DFT results

Crystal & Space group & Case & Method & Result & measured \\
\hline
FeSe & P6$_3$/mmc, #194 & - & rev-vdW-DF2 & lattice constant a 3.775 Å; lattice constant c 4.965 Å; density 7.308 g/cm³; mean distance to the nearest neighbour 2.495 Å; shortest distance from Fe to another atom 2.483 Å & a = 3.644, c = 5.97 Å (NiAs type), density = 6.7 g/cm³ (hexagonal, 298 K) \\
NiTa$_2$ & Fm$\bar{3}$m, #225 & +1.6% strain applied along the [001] axis & PET-OMAD-S (machine-learned potential) & energy relative to the unstrained cell 0.722 meV/atom; uniaxial stress, positive in tension 0.881 GPa & - \\